crystal & method & remark & nearest-neighbor Mo distance at the lowest-energy site [Å] & height h at the preferred adsorption site, above the top atom of the clean surface [Å] & q_Bader at the most stable adsorption site [e] & adatom local spin magnetic moment, magnitude, by Hirshfeld analysis at the energetically most favourable site [μB] \\
\hline
single Co adatom on Zr-substituted Mo(110) (Zr in 1/4 of the top layer) & r2SCAN+rVV10 & functionals disagree on its spin; the added element's arrangement is assumed & 2.48 & 1.47 & -0.37 & 1.98 \\